Simulation summary

crystal & space group & case & measured & functional & remark & result \\
\hline
LaN$_2$ & I4/mmm, no. 139 & - & - & RPA@r2SCAN & - & formation energy per atom -0.7 eV atom⁻¹ \\
Cu$_2$HgGeSe$_3$Te & Cm, no. 8 & - & - & r2SCAN meta-GGA & - & mean Cu–neighbor distance (4 nearest neighbors) 2.452 Å \\
Pt3TeO2Se3 & Cm & - & - & rVV10 & - & volume per atom 20 Å3/atom \\
Pb$_2$CdSn$_3$S$_6$ & C2/m, no. 12 & - & - & HSE06 hybrid DFT & - & formation energy per atom -0.5 eV atom⁻¹ \\
Be$_5$Se$_2$Te$_3$ & I$\bar{4}$m2, no. 119 & - & - & DFT (PBEsol) & - & B$_0$ 67 GPa \\
SrPdZnGa & Cm, no. 8 & - & - & HSE06 hybrid DFT & - & volume per atom 23 Å3/atom \\
HfTi$_2$ & P6/mmm, no. 191 & - & - & rev-vdW-DF2 & without LO-TO splitting & highest-frequency Γ mode without LO–TO splitting 187 1/cm \\
MgZn$_3$S$_2$Se$_2$ & R3m, no. 160 & +1% [0001] uniaxial strain & - & DFT (PBEsol) & - & strain energy 0.678 meV/atom; uniaxial normal stress (compression negative) 1.012 GPa \\
CsRbTe$_2$ & Pmc2$_1$, no. 26 & (001) plane strained biaxially by +2%, remaining dimensions unchanged & - & r2SCAN meta-GGA & - & frequency of the lowest Γ-point optical mode (negative values denote imaginary frequencies) 25.81 1/cm \\
CdHgSeTe & I2$_1$2$_1$2$_1$, no. 24 & - & - & PET-MAD-S 1.6+D3(BJ) (machine-learned potential) & - & formation energy per atom -0.4 eV atom⁻¹ \\
PdPtH6 & R-3 & - & - & HSE06 hybrid DFT & without LO-TO splitting & highest-frequency Γ mode without LO–TO splitting 2107 1/cm \\
Ti4SnN2O & P-6m2 & - & - & HSE12s & - & calculated energy band gap 0.0 eV \\
FeCuN & P4/nmm, no. 129 & 4 GPa & - & DFT (PBEsol) & - & net magnetization 0.7 Bohr magnetons per atom \\
Al$_7$P$_2$As$_3$Sb$_2$ & R3m, no. 160 & - & - & DFT (PBEsol) & - & elastic modulus C$_{33}$ 136.1 GPa; elastic modulus C$_{44}$ 31.68 GPa; Poisson's ratio ν$_H$ in the Hill approximation 0.272; theoretical Vickers hardness (H$_v$, empirical model) 5.563 GPa; longitudinal sound velocity v$_l$ (polycrystalline) 5.730 km/s; v$_t$ (polycrystal) 3.207 km/s \\
BeTe & R$\bar{3}$m, no. 166 & - & BeTe (F-43m): smallest direct gap = 4.2 eV & PBEsol+D3(BJ) & - & calculated E$_g$^dir 2.562 eV \\
Ta4GaZnC2 & P-6m2 & - & - & PET-OMat-S (machine-learned potential) & - & volume per atom 15 Å3/atom \\